Compound & Case & Method & Remark & Electron affinity [eV] \\
\hline
InS & ultrathin sheet & DFT (PBE) & - & 4.7 \\
ZrSnS$_4$ & ultrathin sheet, +0.8% uniaxial strain in its plane, at right angles to a shortest lattice vector & DFT (r2SCAN) & - & 6.3 \\
CoPS$_4$ & ultrathin sheet & DFT (PBE) & - & 4.9 \\
PbSnAs2 & sheet & DFT (PBEsol) & doubtful & 3.7 \\
CuAlTe2 & sheet, +3% uniaxial strain in its plane, at right angles to a shortest lattice vector & DFT (PBEsol) & - & 3.7 \\
CrBr3 & sheet & hybrid DFT (HSE06) & - & 4.6 \\
InGaSe2 & sheet, +1.5% biaxial strain in its plane & DFT (PBEsol) & doubtful & 4.4 \\
Al$_2$TeSe & ultrathin sheet & DFT (PBEsol) & - & 3.8 \\
InTe & ultrathin sheet, +2% biaxial strain in its plane & hybrid DFT (HSE06) & - & 4.1 \\
NiO8I2 & sheet & DFT (PBE) & - & 6.9 \\
PbO & ultrathin sheet, +3% uniaxial strain in its plane, at right angles to a shortest lattice vector & DFT (r2SCAN) & - & 1.8 \\
PtTe$_2$ & ultrathin sheet, +1.5% uniaxial strain along a shortest lattice vector & DFT (r2SCAN) & - & 4.1 \\
MnFeP$_2$Se$_6$ & ultrathin sheet & DFT (PBE) & - & 4.4 \\
SnSe & ultrathin sheet, +0.75% biaxial strain in its plane & HSEsol & - & 3.4 \\
MoSe$_2$ & ultrathin sheet, on the lattice of MoS2 & DFT (PBEsol) & - & 3.8 \\
SnGeSe$_2$ & ultrathin sheet, +1.2% biaxial strain in its plane & LAK & doubtful & 3.4 \\